Formula  Space group  Functional  Minimum Cu–Cu interatomic distance [Å]  Minimum niobium–copper bond distance d_min [Å]  Minimum platinum–copper bond distance d_min [Å]
NbPtCu4  F-43m  r2SCAN meta-GGA  2.38  2.80  2.80